{"compound": "CdI2-type VTe2", "system": "+1% uniaxial strain along [0001], other dimensions held", "method": "rev-vdW-DF2", "magnetization M [μ_B/atom]": 0.26}
{"compound": "ZrHf3S8", "space_group": "R-3m", "method": "HSE06+D3", "effective mass of electrons [mₑ]": 0.48}
{"compound": "SnHgAu2S2Te2", "space_group": "Fmm2", "method": "r²SCAN+D3(BJ)", "volume per atom [Å³/atom]": 28.2}
{"compound": "stannite ZnCu2GeTe4", "method": "r²SCAN-L", "calculated band gap [eV]": 0.00}
{"compound": "NiCo3Ir", "space_group": "Imm2", "method": "HLE17", "mean density of states in a window of roughly ±0.4 eV centred on EF [states/eV per atom]": 1.077, "maximum atom-resolved spin moment [Bohr magnetons]": 1.826}
{"compound": "Ni4Co2FeMn", "space_group": "Pmm2", "system": "-3% biaxial strain in the (001) plane", "method": "r2SCAN meta-GGA", "magnetization M [μ_B/atom]": 1.58}
{"compound": "C7Si", "space_group": "P-4m2", "method": "DFT (PBEsol)", "calculated minimum direct band gap [eV]": 2.220}
{"compound": "MgSrSi", "space_group": "Pnma", "system": "-1% uniaxial strain along [100]", "method": "HSE06 hybrid DFT", "calculated band gap [eV]": 0.32}